First-principles data

Compound & Symmetry & Case & Method & Remark & Result \\
\hline
electron-attachment-induced cleavage of vapor-phase VOCl into neutral VO and the atomic chlorine anion & - & - & ωB97M-V//ωB97X-D3(BJ) & not checked against measurements & thermodynamic threshold energy at 0 K 0.94 eV \\
three-step Ta(CH$_3$)$_3$Cl$_2$/Al(N(CH$_3$)$_2$)3/H$_2$ thermal ALD process for Al$_3$Ta on Al-terminated Al$_3$Ta(110) & - & doses: 10 Pa for 2 s then 100 Pa for 10 s then 100 Pa for 10 s, with 5 s purges & a mean-field microkinetic model on optB88-vdW//rev-vdW-DF2 (worse than guessing on published processes) & this model missed its lab check; growth from the precursor alone may be false; the model has no sink for the precursor's carbon, so any that stays limits growth; saturation is unsure, as dense layers rebuild the surface; self-limited growth; the amount may depend on the film's assumed reach & net areal density of Al atoms added per cycle at 400 °C 46 atoms/nm²; net areal density of Ta atoms added per cycle at 400 °C 15 atoms/nm² \\
alpha-quartz SiO2 & P3221 & C on Si's site next to Ga on Si's site, charge -1 & r2SCAN & such values missed their lab check & defect-induced change in the 1s binding energy of one oxygen atom 0.7 Å from the center of the defect (initial-state model, relative to the perfect crystal) -1.19 eV; defect-induced change in the 1s binding energy of one oxygen atom 2.0 Å from the center of the defect (initial-state model, relative to the perfect crystal) -0.52 eV; oxygen 1s initial-state core-level shift (CLS) in binding energy with respect to the pristine crystal, for the one atom with the lower value among 2 inequivalent types 2.4 Å from the center of the defect -1.81 eV; initial-state O 1s core-level binding energy shift relative to the pristine crystal for an atom 2.4 Å from the defect center (higher value of 2 inequivalent site types at that distance) -0.52 eV; defect-induced change in the 1s binding energy of one oxygen atom 2.6 Å from the center of the defect (initial-state model, relative to the perfect crystal) -0.47 eV; defect-induced change in the 1s binding energy of one oxygen atom 2.8 Å from the center of the defect (initial-state model, relative to the perfect crystal) -1.88 eV \\
bare (100) face of TiN & - & C atom (bonded to H, O and 2 C) of intact adsorbed iPrOH, coverage 0.86 × 10¹⁴ cm⁻² & r2SCAN ΔSCF on r2SCAN+rVV10 geometries & not checked against measurements & initial-state part of the C 1s shift (relative to C bonded to H, O and 2 C in gaseous iPrOH, after adding the adsorbate-free surface's work function) 0.60 eV \\
reaction MoF* → Mo* + F* on Mo(110) precovered with 10.7 F per nm² & - & 1.12 nm² surface supercell & rev-vdW-DF2 & this method puts whole depositions too far uphill; the layer rearranges into a higher form than its reference, and a lower one may exist; the layer has a lower arrangement that the search missed & ΔE of reaction with adsorbates at infinite separation 0.14 eV \\
hydrogen-terminated (100) surface of Si$_{0.5}$Ge$_{0.5}$ in the 2×1 reconstruction, each dimer atom singly capped, following adsorption of 19.6 oxygen atoms per square nanometer & - & removal of one surface atom as SiO(g), surface unit cell of 1.23 nm² & RPBE//r2SCAN+rVV10 & not checked against measurements; a rebuilt layer, which a real surface needn't reach; an upper bound; one random arrangement of the alloy & energy cost of removal at the easiest site found, with any ligands abstracted from the surface 3.36 eV \\
the reaction NH* + O* → OH* + N* on Si-terminated C49-TiSi2(021) (axes a < c < b) & - & - & r2SCAN+rVV10//rev-vdW-DF2 & not checked against measurements & ΔE of reaction with adsorbates at infinite separation 0.19 eV \\
ordered Hf$_{0.5}$Zr$_{0.5}$O$_2$ & P-1, no. 2 & tungsten on the hafnium site, atomically ordered alloy & DD-RSH-CAM & - & shortest W–O bond length, q = +2 1.84 Å; displacement of W from the lattice site in charge state +2 0.04 Å; shortest W–O bond length, q = +1 1.90 Å; displacement of W from the lattice site in charge state +1 0.04 Å; shortest W–O bond length, q = 0 2.01 Å; displacement of W from the lattice site in charge state 0 0.04 Å \\
p(2×2)-O/Ir(111) (0.25 ML, fcc hollow) & - & surface Ir atom (bonded to 9 Ir, and to C and Al of the adsorbate; 1.1 Å below the adsorbate-free surface's top heavy atom) beside reacted AlMe2Cl (split into CH3AlCl (on Ir and O) and CH3 (on O)), coverage 0.98 × 10¹⁴ cm⁻² & RPBE ΔSCF on r2SCAN+rVV10 geometries & its lab check passed, but had no case like this; other products may be lower & E$_B$(Ir 4f7/2) (E$_F$ = 0, calibrated to one experimental line) 60.45 eV; XPS chemical shift of Ir 4f7/2 from the substrate component -0.35 eV \\
gas-phase dissociative electron attachment e⁻ + TaEtCl4 → TaEtCl3⁻ + Cl & - & - & PBE0-D3(BJ)//ωB97X-D3(BJ) & not checked against measurements; a ground state's spin is unsure & thermodynamic threshold energy at 0 K 2.52 eV \\
P-4m2 Si$_3$Ge with 2.08% of the Ge atoms replaced by P (2.5×10²⁰ cm⁻³) & - & periodically doped ordered alloy, neutral impurities, r2SCAN cell parameters from before doping, excluding SOC & LAK on r2SCAN geometries & the same calculation in HSE06 missed its lab check & calculated dopant-induced band-gap change ΔE$_g$ between host-derived band edges -0.024 eV \\
NiAl & Pm-3m, no. 221 & under [111] uniaxial tensile stress & RPBE & the same calculation in r2SCAN missed its lab check; in r2SCAN an instability sets in before the peak & ideal tensile strength (first maximum of the true stress) 20.1 GPa \\
InGaZnO$_4$ (amorphous) & - & O atom (bonded to 2 In and 1 Zn; to 3 In and 1 Zn without the defect; 2.75 Å from the defect) at an O vacancy holding one H (charge -1; as H on metal; the missing O was bonded to 1 In, 1 Ga and 2 Zn; nearest metals Ga at 2.0 Å, In at 2.1 Å, Zn at 2.3 Å, Zn at 2.4 Å and In at 3.6 Å) & r2SCAN & not checked against measurements; a learned potential made the glass; it may ionize in a larger cell; metals trap two of the electrons, and in HSE06 such forms are almost never as stable as charge +1; without the cell's charged background, about 0.2 eV higher per unit of positive charge; with the core hole its sign may differ & O 1s binding energy shift without final-state effects, relative to the O average in the defect-free film -0.46 eV; O 1s binding energy shift in the initial-state approximation, relative to the same atom without the defect -0.06 eV \\
reaction Ta((CH3)3CN)(N(CH3)2)(NH2)* → Ta((CH3)3CN)(NH2)* + N(CH3)2* on N-terminated ε-TaN(10-11) & - & - & harmonic transition-state theory on RPBE//rev-vdW-DF2 & - & base-10 logarithm of the forward reaction rate constant in s⁻¹ at 200 °C 1.1; base-10 logarithm of the forward reaction rate constant in s⁻¹ at 300 °C 3.1; base-10 logarithm of the forward reaction rate constant in s⁻¹ at 400 °C 4.4; common logarithm of the rate constant of the back reaction in s⁻¹ per site, at 300 °C and unit coverages 0.9 \\
HfCp2Me2 adsorbed on bare α-MoO3(010) & - & coverage 0.77 per nm², intact & HSE06-D3//r2SCAN+rVV10 & not checked against measurements; the program warned about an electronic state; partly dissociated, with a bond stretched by over 18%; the gap nearly closes, so it's sensitive to the cell and method; at best metastable, as a reacted form is lower in r2SCAN+rVV10 & adsorption energy, defined as E(adsorbate/surface) − E(surface) − E(free adsorbate) -1.58 eV \\
gaseous SnHEt3 & - & name: triethylhydridotin & ωB97X-D3(BJ) & - & Hirshfeld charge on Sn 0.44 e; net Hirshfeld charge on the single-atom hydrogen ligand of the central tin -0.11 e; q$_{Hirshfeld}$ per Et ligand -0.11 e \\